{"compound": "Nb2AlSb3", "space_group": "P-4m2, tetragonal", "system": "neutral antisite aluminum on the antimony sublattice (Al_Sb) (8-fold site), 24 atoms per supercell, pure elements as reference", "method": "DFT-r2SCAN", "defect formation energy [eV]": 0.02}
{"compound": "PdW31", "space_group": "Fm-3m", "method": "HISS", "density of states within about 0.4 eV of the Fermi level [states/eV per atom]": 0.305}